Simulation summary

When the reaction Al(CH3)2* + MoO2I2* → Al(CH3)2I* + MoO2I* on Mo(321) is calculated with r2SCAN+rVV10//rev-vdW-DF2 (remark: the same calculation in rev-vdW-DF2 missed its lab check; the barrier may be too low, as DFT didn't follow the whole path; only an estimate, as no saddle converged; the top lies below the separated reactants or products), the reaction barrier referenced to the separately adsorbed reactants is 0.21 eV.
When the reaction Ru(Me-amd)* + O* → Ru(CH3NC(CH3)NCH2)* + OH* on Ru(10-15) (Me-amd: N,N'-dimethylacetamidinate) is calculated with rev-vdW-DF2 (remark: this method missed its lab check), the reaction barrier referenced to the separately adsorbed reactants is 1.58 eV.